According to DFT-r2SCAN, WTeSe [Pnma] has a static k value of 12.4.

According to DFT-HSE06, Lu2(BO3)F3 [R32] has a static k value of 9.1.